When the gas-phase dissociation GeH(OMe)2 → GeH(OMe) + OCH3 is calculated with ωB97M-V//ωB97X-D3(BJ) (remark: not checked against measurements), the BDE(0 K) is 2.03 eV.